Calculated properties

PtGeNi2Si4 in P2/m
functional: GGA-PBE
Ge-site bond length averaged over the 10 nearest neighbours: 2.828 angstrom